Computed values

PBEsol predicts that CuAgEuGe₂ in F222 has a bulk modulus of 87 GPa.

PBEsol predicts that Hg₅Se₂Te₃ in I4̄m2 has a bulk modulus of 46 GPa.

PET-OMat-S (machine-learned potential) gives Cu₂SiS₃ in Imm2 a bulk modulus of 79 GPa.

PBEsol predicts that Fe2Ge in I4/mmm has a bulk modulus of 151 GPa.

PBEsol predicts that Sc3CuAl2 in P4/mmm has a bulk modulus of 86 GPa.

PET-OMat-S (machine-learned potential) gives FeSi-type AlPt a bulk modulus of 183 GPa.

EAM (force field) predicts that Ni₂CoFe in Pm (remark: doubtful: it relaxed to a cell whose proportions differ from the given one's by over 8%) has a bulk modulus of 162 GPa.

MACE-MPA-0 (machine-learned potential) gives PdBaP in P6₃/mmc a bulk modulus of 67 GPa.

PET-OMat-S (machine-learned potential) predicts that W₃V₂Ti₂ in R3̄m has a bulk modulus of 195 GPa.

MACE-MPA-0 (machine-learned potential) predicts that NaLi2Sc6Nb3N12 in Fmm2 has a bulk modulus of 165 GPa.

HSE06 gives PbMgBa₆O₂ in Fm3̄m a bulk modulus of 32 GPa.

PET-OMat-S (machine-learned potential) predicts that BaCa2Mg in P4mm has a bulk modulus of 15 GPa.